crystal  space group  case  method  remark  result
the gas-phase dissociative electron attachment e⁻ + dmp → CH2NMe2⁻ + C2H4  -  parent molecule: 3-dimethylaminopropyl radical  PBE0-D3(BJ)//ωB97X-D3(BJ)  not checked against measurements  minimum energy thermochemically required for the reaction at 0 K 1.18 eV
the reaction AlClI* → AlCl* + I* on Al/Sc-terminated Al3Sc(111)  -  -  harmonic transition-state theory on RPBE//rev-vdW-DF2  -  log10 of the forward rate coefficient in s⁻¹ at 200 °C 12.0; log10 of the forward rate coefficient in s⁻¹ at 300 °C 12.1; log10 of the forward rate coefficient in s⁻¹ at 400 °C 12.2; log10(k$_{rev}$/s⁻¹) at 300 °C, per site at unit coverages 9.7
unsupported 8-cation-layer (111) slab cleaved from ferroelectric o-ZrO$_2$ (Pca21)  -  polar axis c, with 4 H2O taken up on each face and 1 × (H⁺ taken off on the positive face and H⁺ added on the negative face) per 46 Å² cell  r²SCAN+rVV10  not checked against measurements  mean bond distance from O to its 3 nearest-neighbor cations at the surface the polarization points toward 2.14 Å; mean QTAIM charge of O with 3 nearest-neighbour cations at the polarisation's positive face -1.31 e; mean bond distance from O to its 4 nearest-neighbor cations at the surface the polarization points toward 2.20 Å; mean QTAIM charge of O with 4 nearest-neighbour cations at the polarisation's positive face -1.34 e; average cation–OH bond length for 1-fold coordinated OH on the positive polar surface 2.12 Å; Bader charge averaged over OH species bonded to 1 cation at the surface with positive bound charge -0.70 e
hexagonal ScRuSi  -  r2SCAN structure  r²SCAN  -  Sharvin conductance per unit area through the (0001) plane 0.391 ×10¹⁵ S/m²; Sharvin conductance per unit area through the (10$\bar{1}$0) plane 0.0843 ×10¹⁵ S/m²; Sharvin conductance per unit area through the (11$\bar{2}$0) plane 0.0834 ×10¹⁵ S/m²; Sharvin conductance per unit area through the (10$\bar{1}$1) plane 0.341 ×10¹⁵ S/m²
a-SiO$_2$ (4.1 OH/nm²)  -  reaction [CHO2]* + Ru(tmm)(CO)3 → [CHO2]Ru(tmm)(CO)2* + CO (Ru(tmm)(CO)3 = tricarbonyl(trimethylenemethane)ruthenium) at a full inhibitor layer of HCOOH (bound by HCOOH + OH* → CHO2* + H2O; 4.1 per nm²), 1.45 nm² cell, gas at 10 Pa  transition-state theory on ωB97M-V//r²SCAN+rVV10  not checked against measurements; an unconfirmed saddle; one patch of a glass that a learned potential made; the slab has a lower form; with estimated vibrations  log10 of the first-order rate constant for reaction of the adsorbed species, in s⁻¹, at 250 °C -5.0
CaAu  Cmcm, #63  axes a < c < b  GGA-PBEsol  -  unit cell dimension a 3.930 Å; b 10.932 Å; lattice parameter c 4.557 Å
amorphous Si$_3$N$_4$ with 4.3×10¹⁴ cm⁻² NH$_2$ and 4.3×10¹⁴ cm⁻² NH  -  tricarbonyl(trimethylenemethane)ruthenium adsorbed on a full inhibitor layer of HCOOH (bound by HCOOH + NH2* → CHO2* + NH3; 4.3 per nm²), less one molecule per cell,, 1.16 nm² cell, gas at 10 Pa  transition-state theory on r²SCAN+rVV10  not checked against measurements; one patch of a glass that a learned potential made; the slab has a lower form; with estimated vibrations  log10 of the equilibrium fractional coverage by the intact molecule at 250 °C, ignoring reactions -8.1
GaN(0001) slab with a mixed top termination of 75% Ga–OH and 25% Ga–H$_2$O  -  Cl atom (in Cl3Hf; bonded to Hf; accepting an H bond from O; one of 3 alike) of the adsorbed product of the step O-H* + HfCl4 → O-HfCl3* + HCl, coverage 0.95 per nm²  r²SCAN ΔSCF on r²SCAN+rVV10 geometries  its lab check passed, but had no case like this; the slab has an unscreened polarization field; the surface is metastable, as it has a lower form; the slab's own field lowers the top's lines by roughly 0.2 eV against the substrate's; the product may have lower forms  Cl 2p3/2 core-electron binding energy (CEBE) from the adsorbate-free substrate's vacuum level on a scale anchored to one measured line 203.38 eV
Sn–O bond cleavage in Sn(OH)$_3$-OSn(OH)$_3$ (a cluster model of SnO$_2$) by HF in aqueous solution  -  2 further explicit waters, etchant at 1 mol/L, a path on which the metal first binds the new group  r²SCAN-D4/SMD//B3LYP-D4  this method missed its lab check; includes the metal's uptake of water; the metal may hold too few waters; forms with a further bridge, which can be much lower, were left out  reactant-complex free energy at 25 °C, referenced to the free reactants -46.6 kJ/mol; first transition-state free energy with respect to infinitely separated reactants (tin–fluorine bond formation and hydrogen transfer, 25 °C) -43.2 kJ/mol; Gibbs free energy of the intermediate (bond intact, new non-water ligand on the metal) relative to the separated reactants at 25 °C -107.5 kJ/mol; free energy of the second transition state (Sn–O bond breaking) relative to the isolated reactants at 25 °C -64.6 kJ/mol; G$_{rel}$ of the product complex (25 °C, reference: infinitely separated reactants) -68.0 kJ/mol
decomposition of adsorbed BN(C(CH$_3$)(NCH$_3$))(CH$_3$) to adsorbed Me-amd and an adsorbed boron atom on Rh(111)  -  Me-amd: N,N'-dimethylacetamidinate  optB88-vdW//rev-vdW-DF2  the same calculation in rev-vdW-DF2 missed its lab check  E$_{TS}$ − E$_{IS}$, with the adsorbed reactant as initial state 1.46 eV
one CH4 molecule on free-standing monolayer h-BN with a ten-atom hole (two fused rings) whose 8 rim atoms each carry one H  -  the relaxed defect's two sides differ, and one is called the upper, in its physisorption well on the way out below  r²SCAN+rVV10  -  maximum displacement magnitude u$_{max}$ among sheet atoms 0.51 Å; total magnetic moment 0.00 μB
Pd$_2$As  Cmc2$_1$, #36  r2SCAN structure, axes a < c < b  HSE06 + Boltzmann transport with a constant mean free path  the same calculation in r2SCAN missed its lab check  normal Hall coefficient at 295 K (low field along a, negative for n-type conduction) -11.9 ×10⁻¹⁰ m³/C; ordinary R$_H$ (B ∥ b, B → 0, 295 K) 0.475 ×10⁻¹⁰ m³/C; 295 K low-field ordinary Hall coefficient (B along c, electrons negative, holes positive) 2.42 ×10⁻¹⁰ m³/C; 295 K ordinary Hall coeff. (low field, avg. over directions, − for electrons, + for holes) -3.01 ×10⁻¹⁰ m³/C
AlCl3 at the mono-Cl-terminated Ge(111) surface, one Cl per topmost Ge  -  adsorbed as the whole molecule, 0.80 per square nanometre  r²SCAN+rVV10  -  slab deformation energy 0.06 eV; adsorbate distortion energy 0.09 eV; interaction energy of the deformed adsorbate and surface -0.52 eV; change in nonlocal dispersion energy on adsorption -0.24 eV; adsorption-induced change in zero-point energy 0.01 eV; highest harmonic wavenumber of the adsorbate 598 cm^-1
dipolar dissociation (DD) channel e⁻ + CH$_3$Br → Br⁻ + [CH$_3$]⁺ + e⁻ (gas phase)  -  -  r²SCAN-D4//ωB97X-D3(BJ)  not checked against measurements  minimum energy thermochemically required for the reaction at 0 K 9.64 eV
Zr$_4$Al$_3$  P6/mmm, #191  zirconium monovacancy  RPBE  the same calculation in r2SCAN missed its lab check on diffusion in compounds; a lower path may exist  activation energy for migration within the ab plane 2.74 eV; basal-plane diffusion activation energy Q, E$_f$ + E$_m$, stoichiometric composition at 300 °C 4.77 eV; migration energy in the basal plane, referenced to the lowest-energy metastable state on the migration path 1.30 eV
m-hafnia  -  titanium-for-hafnium substitution, charge -2, spin 1, about C1 symmetry, nucleus: Ti with 7 O at 2.14 to 2.34 Å, part of the defect and with the most spin  HSE  -  atomic spin population (Voronoi partitioning) 1.616 electrons; integrated s spin density inside the atomic PAW sphere 0.008 electrons; integrated p spin density inside the atomic PAW sphere 0.011 electrons; d contribution to the site's PAW-sphere spin magnetisation 1.516 electrons
the gas-phase ion-pair formation e⁻ + RhI(CO)3 → Rh(CO)3⁺ + I⁻ + e⁻  -  -  ωB97M-V//ωB97X-D3(BJ)  not checked against measurements  minimum energy thermochemically required for the reaction at 0 K 7.02 eV
monoclinic (P21/c) ZrO2 with Ca on 3.12% of the cation sites and compensating vacancies on 1.56% of the O sites  -  clamped to the polar phase's (001) plane at -3% biaxial strain, in its own lowest orientation, one quasi-random Zr31CaO63 cell  DFT-LDA  not checked against measurements  one third of the trace of the static dielectric tensor at fixed strain 18.1; static relative permittivity perpendicular to the film plane, strain held fixed, long axis along the normal and twofold axis lying in the plane 15.6; average high-frequency dielectric constant ε$_∞$ 5.28; lowest principal static κ at fixed strain 15.5; intermediate principal low-frequency dielectric constant at constant strain, ionic plus electronic 18.8; highest principal static relative permittivity at constant strain 20.1
an O vacancy in amorphous In-Ga-Zn oxide (In:Ga:Zn = 4:2:3)  -  168-atom sample no. 5  HISS  a learned potential made the glass; not checked against measurements  +2/0 transition level depth below the conduction band edge, from the global-minimum site of each charge state -0.01 eV
short-circuited Ru(0001)/Pca2_1-HfO$_2$(111)/Ru(0001) heterostructure  -  6 cation planes thick, hcp Ru strained to fit the film, abrupt single-domain model, polarization counted from cubic fluorite, polarized from bottom to top, with one O vacancy in the outermost layer at the top interface, one per 45 Å², neutral cell  LDA on r²SCAN+rVV10 geometries  not checked against measurements  VFE (uncorrected, relative to O$_2$ at 0 K) 4.27 eV
amorphous In-Ga-Zn oxide (In:Ga:Zn = 1:1:2)  -  In atom (bonded to 5 O at 2.06 to 2.29 Å), defect-free, quenched sample 3  r²SCAN  such values missed their lab check, which had only other elements; a learned potential made the glass  quadrupole coupling constant C_Q of ¹¹⁵In -296 MHz; EFG tensor asymmetry 0.31
antiparallel PtS$_2$ homobilayer with the stacking sequence AbC AcB  -  at -2% biaxial strain, sites lettered from the bottom, anions in capitals  HSE06-D3(BJ) on r²SCAN+rVV10 geometries  not checked against measurements  change in electrostatic potential from the bottom vacuum to the top vacuum 83.4 mV
gas-phase reaction InEt3 + NH3 → InEt2(NH2) + C2H6  -  -  PBE0-D3(BJ)  -  absolute wavenumber of the transition state's imaginary normal mode 1524 cm^-1; TS N-H bond distance (cleaving bond) 1.317 Å; TS In-C bond distance (cleaving bond) 2.495 Å; transition-state C-H bond length (bond being formed) 1.432 Å; transition-state In-N bond length (bond being formed) 2.221 Å
dissociative electron attachment to gas-phase ClO$_3$ yielding O⁻ and ClO$_2$  -  -  B2GP-PLYP-D3(BJ)//ωB97X-D3(BJ)  not checked against measurements  minimum energy thermochemically required for the reaction at 0 K 0.03 eV
SiCH3 surface species on a NiSi2(111) slab with silicon termination  -  -  optB88-vdW//rev-vdW-DF2  the same calculation in rev-vdW-DF2 missed its lab check  energy of formation from CH$_4$(g), SiH$_4$(g) and H$_2$(g) 0.16 eV
the reaction CH3CHNCH3* → CH3CNCH3* + H* on Ru/Si-terminated CsCl-type RuSi(110)  -  -  harmonic transition-state theory on rev-vdW-DF2  this method missed its lab check on barriers  log10 of the forward rate coefficient in s⁻¹ at 200 °C 9.1; log10 of the forward rate coefficient in s⁻¹ at 300 °C 9.6; log10 of the forward rate coefficient in s⁻¹ at 400 °C 10.1; log10(k$_{rev}$/s⁻¹) at 300 °C, per site at unit coverages 7.7; log10 γ at 300 °C, γ = reaction probability per gas-surface collision 0.0
a-In-Ga-O (cation ratio In:Ga = 1:1)  -  In atom (neighbours O at 2.11, 2.12, 2.16, 2.18, 2.27 and 2.54 Å; nearest metal In at 3.21 Å; 4.76 Å from the defect) at an O vacancy (charge +1; the missing O was bonded to 1 In and 2 Ga; nearest metals Ga at 1.9 Å, Ga at 2.0 Å, In at 2.5 Å, In at 2.9 Å and Ga at 3.2 Å)  r²SCAN  a learned potential made the glass; it may ionize in a larger cell; this form is never the stable one in HSE06  local s spin magnetization inside the PAW sphere 0.005 electrons; p component of the local spin magnetization in the PAW sphere 0.003 electrons; l = 2 spin population in the atom's PAW augmentation sphere 0.001 electrons
O vacancy in the vicinity of the a-InGa$_3$Zn$_2$O$_8$/a-HfO$_2$ interface  -  1.0 Å into the amorphous HfO2 from interface 1, total charge 0, reaction: the O vacancy + H2 → 2 H on its cations  r²SCAN  one path at one site in one model; the H2 is bound to the site; the reactants have a lower arrangement; not checked against measurements  energy of the initial state with respect to the neutral site plus free H$_2$ 0.01 eV
Cu (copper)  Fm$\bar{3}$m, #225  freestanding 1.39 nm thick membrane with (110) surface orientation, made, 11 atomic layers  PBEsol on rescaled r²SCAN geometries  -  electronic density of states at the Fermi energy, N(E$_F$) 0.281 states/(eV atom)
bare Ru(0001)  -  reaction Ru(PhEt)(Et-chd) → Ru(PhEt)* + Et-chd* (Ru(PhEt)(Et-chd) = (1-ethyl-1,4-cyclohexadiene)(ethylbenzene)ruthenium) at a full inhibitor layer of aniline (bound by aniline → C6H6N* + ½ H2; 1.9 per nm²), less one molecule per cell,, 1.57 nm² cell  r²SCAN+rVV10  not checked against measurements; from a constrained structure, not a true saddle  transition-state level, with the zero of energy at the separated reactants -1.17 eV; activation energy E$_a$ referenced to the adsorbed state 1.87 eV; transition-state destabilization by the inhibitor (positive if raised), inhibited minus uninhibited surface at their respective best sites 0.94 eV
amorphous InGaZnO_x (In/Ga/Zn molar ratio 3/1/2)  -  In atom (neighbours O at 2.07, 2.08 and 2.12 Å; H at 1.76 Å; nearest metal Ga at 3.28 Å; 1.76 Å from the defect) at an O vacancy holding two H (charge +2; as one H on metal and a hydroxyl; the missing O was bonded to 2 In and 1 Ga; nearest metals In at 2.1 Å, In at 2.4 Å, Ga at 2.4 Å, Ga at 3.2 Å and Zn at 3.5 Å)  HSE06 on r²SCAN geometries  such values missed their lab check, which had only other elements; a learned potential made the glass  quadrupole coupling constant C_Q of ¹¹⁵In -163 MHz; EFG tensor asymmetry 0.89
reaction chd* → cyclo[CH2CHCHCHCHCH]* + H* on Si-terminated C49-TiSi2(021) (axes a < c < b)  -  chd: 1,3-cyclohexadiene  RPBE//rev-vdW-DF2  -  E$_{TS}$ − E$_{IS}$, with the adsorbed reactant as initial state 0.89 eV; saddle-point energy with respect to the gaseous reactant 0.90 eV